Calculated properties

orthorhombic SrMg4Ir in #51 / r2SCAN meta-GGA / EFG V_zz (Sr) 3.84 ×10²¹ V/m² / electric field gradient asymmetry η at the strontium nucleus 0.78 / magnitude of e²qQ/h at the Sr site 28.3 MHz / highest zero-field quadrupole resonance frequency of the Sr nuclei 4.48 MHz
AuIn7 in Fm-3m / r2SCAN meta-GGA / EFG V_zz (Au) 0.00 ×10²¹ V/m²
orthorhombic Cu2NiO3 in #59 / r2SCAN+U / EFG V_zz (Cu) -7.79 ×10²¹ V/m² / electric field gradient asymmetry η at the copper nucleus 0.28 / magnitude of e²qQ/h at the Cu site 41.4 MHz / highest zero-field quadrupole resonance frequency of the Cu nuclei 21.0 MHz / EFG V_zz (Ni) -4.02 ×10²¹ V/m² / electric field gradient asymmetry η at the nickel nucleus 0.14
orthorhombic La2Pd3Ga2 in #63 / r2SCAN meta-GGA / EFG V_zz (Ga) -4.27 ×10²¹ V/m² / electric field gradient asymmetry η at the gallium nucleus 0.91 / magnitude of e²qQ/h at the Ga site 17.7 MHz / highest zero-field quadrupole resonance frequency of the Ga nuclei 9.97 MHz
SrPaO2N in I4/mcm / r2SCAN meta-GGA / EFG V_zz (O) -0.58 ×10²¹ V/m² / electric field gradient asymmetry η at the oxygen nucleus 0.39 / magnitude of e²qQ/h at the O site 0.357 MHz / highest zero-field quadrupole resonance frequency of the O nuclei 0.104 MHz / EFG V_zz (N) -3.08 ×10²¹ V/m² / electric field gradient asymmetry η at the nitrogen nucleus 0.00
monoclinic Ag6Au5Ga in #12 / r2SCAN meta-GGA / EFG V_zz (Ga) -0.80 ×10²¹ V/m² / electric field gradient asymmetry η at the gallium nucleus 0.90 / magnitude of e²qQ/h at the Ga site 3.30 MHz / highest zero-field quadrupole resonance frequency of the Ga nuclei 1.86 MHz
monoclinic CsAlS3 in #9 / r2SCAN+rVV10 / EFG V_zz (Cs) -3.99 ×10²¹ V/m² / electric field gradient asymmetry η at the cesium nucleus 0.85 / magnitude of e²qQ/h at the Cs site 0.331 MHz / highest zero-field quadrupole resonance frequency of the Cs nuclei 0.065 MHz / EFG V_zz (Al) -0.94 ×10²¹ V/m² / electric field gradient asymmetry η at the aluminum nucleus 0.77
monoclinic Sc4ZrRh in #12 / r2SCAN meta-GGA / EFG V_zz (Zr) 5.46 ×10²¹ V/m² / electric field gradient asymmetry η at the zirconium nucleus 0.59 / magnitude of e²qQ/h at the Zr site 23.2 MHz / highest zero-field quadrupole resonance frequency of the Zr nuclei 6.57 MHz / EFG V_zz (Rh) -9.31 ×10²¹ V/m² / electric field gradient asymmetry η at the rhodium nucleus 0.16
Ce2NiN2 in I4/mmm / r2SCAN meta-GGA / EFG V_zz (Ni) -4.98 ×10²¹ V/m² / electric field gradient asymmetry η at the nickel nucleus 0.00 / magnitude of e²qQ/h at the Ni site 19.5 MHz / highest zero-field quadrupole resonance frequency of the Ni nuclei 9.76 MHz / EFG V_zz (N) 1.03 ×10²¹ V/m² / electric field gradient asymmetry η at the nitrogen nucleus 0.00
orthorhombic Y2Ni3Al9 in #63 / r2SCAN meta-GGA / EFG V_zz (Y) -1.34 ×10²¹ V/m² / electric field gradient asymmetry η at the yttrium nucleus 0.75
tetragonal YFe2Al9 in #141 / r2SCAN meta-GGA / EFG V_zz (Y) -3.99 ×10²¹ V/m² / electric field gradient asymmetry η at the yttrium nucleus 0.08 / EFG V_zz (Fe) 5.24 ×10²¹ V/m² / electric field gradient asymmetry η at the iron nucleus 0.30
Cu12Sb4S13 in I-43m / r2SCAN meta-GGA / EFG V_zz (Sb) -23.6 ×10²¹ V/m² / electric field gradient asymmetry η at the antimony nucleus 0.00 / magnitude of e²qQ/h at the Sb site 310 MHz / highest zero-field quadrupole resonance frequency of the Sb nuclei 93.1 MHz
orthorhombic Sr2Au5Ge3 in #72 / r2SCAN meta-GGA / EFG V_zz (Sr) 0.61 ×10²¹ V/m² / electric field gradient asymmetry η at the strontium nucleus 0.33 / magnitude of e²qQ/h at the Sr site 4.52 MHz / highest zero-field quadrupole resonance frequency of the Sr nuclei 0.746 MHz
orthorhombic Sc6AgAu5 in #65 / r2SCAN meta-GGA / EFG V_zz (Ag) 2.50 ×10²¹ V/m² / electric field gradient asymmetry η at the silver nucleus 0.53
triclinic C11H12ClNO3 in #2 / r2SCAN+rVV10 / EFG V_zz (N) -2.59 ×10²¹ V/m² / electric field gradient asymmetry η at the nitrogen nucleus 0.05 / magnitude of e²qQ/h at the N site 1.28 MHz / highest zero-field quadrupole resonance frequency of the N nuclei 0.975 MHz / EFG V_zz (Cl) 32.9 ×10²¹ V/m² / electric field gradient asymmetry η at the chlorine nucleus 0.02
trigonal CsSnSbI6 in #149 / r2SCAN+rVV10 / EFG V_zz (Cs) -1.44 ×10²¹ V/m² / electric field gradient asymmetry η at the cesium nucleus 0.00 / magnitude of e²qQ/h at the Cs site 0.120 MHz / highest zero-field quadrupole resonance frequency of the Cs nuclei 0.026 MHz / EFG V_zz (Sn) -0.54 ×10²¹ V/m² / electric field gradient asymmetry η at the tin nucleus 0.00
rhombohedral Li8GdO6 in #148 / r2SCAN meta-GGA / EFG V_zz (Gd) -10.7 ×10²¹ V/m² / electric field gradient asymmetry η at the gadolinium nucleus 0.00 / magnitude of e²qQ/h at the Gd site 328 MHz / highest zero-field quadrupole resonance frequency of the Gd nuclei 164 MHz / EFG V_zz (O) 1.04 ×10²¹ V/m² / electric field gradient asymmetry η at the oxygen nucleus 0.53
CaY4Si3O13 in P63 / r2SCAN meta-GGA / EFG V_zz (Ca) -3.20 ×10²¹ V/m² / electric field gradient asymmetry η at the calcium nucleus 0.00 / magnitude of e²qQ/h at the Ca site 3.16 MHz / highest zero-field quadrupole resonance frequency of the Ca nuclei 0.676 MHz / EFG V_zz (Si) -1.12 ×10²¹ V/m² / electric field gradient asymmetry η at the silicon nucleus 0.95
C14H26CuO20S2 in P-1 / r2SCAN+rVV10 / EFG V_zz (Cu) -18.2 ×10²¹ V/m² / electric field gradient asymmetry η at the copper nucleus 0.07 / magnitude of e²qQ/h at the Cu site 97.1 MHz / highest zero-field quadrupole resonance frequency of the Cu nuclei 48.6 MHz / EFG V_zz (S) -2.59 ×10²¹ V/m² / electric field gradient asymmetry η at the sulfur nucleus 0.10
orthorhombic YbNiGa4 in #63 / r2SCAN meta-GGA / EFG V_zz (Ni) -1.23 ×10²¹ V/m² / electric field gradient asymmetry η at the nickel nucleus 0.85 / magnitude of e²qQ/h at the Ni site 4.82 MHz / highest zero-field quadrupole resonance frequency of the Ni nuclei 2.68 MHz
Sr6PS4 in Cmcm / r2SCAN+rVV10 / EFG V_zz (P) 3.94 ×10²¹ V/m² / electric field gradient asymmetry η at the phosphorus nucleus 0.97
trigonal Hf3CP2 in #164 / r2SCAN meta-GGA / EFG V_zz (C) -0.07 ×10²¹ V/m² / electric field gradient asymmetry η at the carbon nucleus 0.00 / EFG V_zz (P) 0.15 ×10²¹ V/m² / electric field gradient asymmetry η at the phosphorus nucleus 0.00
monoclinic Ag2Ni2PtO6 in #12 / r2SCAN+U / EFG V_zz (Ag) 9.77 ×10²¹ V/m² / electric field gradient asymmetry η at the silver nucleus 0.24 / EFG V_zz (Ni) -0.29 ×10²¹ V/m² / electric field gradient asymmetry η at the nickel nucleus 0.67 / magnitude of e²qQ/h at the Ni site 1.12 MHz / highest zero-field quadrupole resonance frequency of the Ni nuclei 0.601 MHz
monoclinic Na4Ca2SnAs4 in #9 / r2SCAN+rVV10 / EFG V_zz (Sn) -4.10 ×10²¹ V/m² / electric field gradient asymmetry η at the tin nucleus 0.93
orthorhombic YCoGe3 in #65 / r2SCAN meta-GGA / EFG V_zz (Y) 2.16 ×10²¹ V/m² / electric field gradient asymmetry η at the yttrium nucleus 0.62 / EFG V_zz (Co) -3.04 ×10²¹ V/m² / electric field gradient asymmetry η at the cobalt nucleus 0.24 / magnitude of e²qQ/h at the Co site 30.9 MHz / highest zero-field quadrupole resonance frequency of the Co nuclei 6.57 MHz
orthorhombic CsAgBr2 in #63 / r2SCAN+rVV10 / EFG V_zz (Cs) 1.35 ×10²¹ V/m² / electric field gradient asymmetry η at the cesium nucleus 0.45 / magnitude of e²qQ/h at the Cs site 0.112 MHz / highest zero-field quadrupole resonance frequency of the Cs nuclei 0.024 MHz / EFG V_zz (Ag) -3.88 ×10²¹ V/m² / electric field gradient asymmetry η at the silver nucleus 0.60
tetragonal Y3Ge2 in #127 / r2SCAN meta-GGA / EFG V_zz (Ge) 10.6 ×10²¹ V/m² / electric field gradient asymmetry η at the germanium nucleus 0.25 / magnitude of e²qQ/h at the Ge site 50.5 MHz / highest zero-field quadrupole resonance frequency of the Ge nuclei 8.37 MHz
Ca2InSbN in P4/mmm / r2SCAN meta-GGA / EFG V_zz (N) 8.66 ×10²¹ V/m² / electric field gradient asymmetry η at the nitrogen nucleus 0.00 / magnitude of e²qQ/h at the N site 4.28 MHz / highest zero-field quadrupole resonance frequency of the N nuclei 3.21 MHz
monoclinic Rb2Y2ZrS6 in #12 / r2SCAN+rVV10 / EFG V_zz (Zr) -0.74 ×10²¹ V/m² / electric field gradient asymmetry η at the zirconium nucleus 0.45 / magnitude of e²qQ/h at the Zr site 3.14 MHz / highest zero-field quadrupole resonance frequency of the Zr nuclei 0.907 MHz
orthorhombic TlInI2 in #38 / r2SCAN+rVV10 / EFG V_zz (Tl) -2.16 ×10²¹ V/m² / electric field gradient asymmetry η at the thallium nucleus 0.45 / EFG V_zz (In) -5.76 ×10²¹ V/m² / electric field gradient asymmetry η at the indium nucleus 0.15 / magnitude of e²qQ/h at the In site 108 MHz / highest zero-field quadrupole resonance frequency of the In nuclei 17.9 MHz
Ta4V2C3As3 in C2/c / r2SCAN meta-GGA / EFG V_zz (V) 0.78 ×10²¹ V/m² / electric field gradient asymmetry η at the vanadium nucleus 0.77 / magnitude of e²qQ/h at the V site 0.978 MHz / highest zero-field quadrupole resonance frequency of the V nuclei 0.196 MHz
hexagonal PdNb3S6 in #182 / r2SCAN meta-GGA / EFG V_zz (S) 5.82 ×10²¹ V/m² / electric field gradient asymmetry η at the sulfur nucleus 0.45 / magnitude of e²qQ/h at the S site 9.77 MHz / highest zero-field quadrupole resonance frequency of the S nuclei 5.05 MHz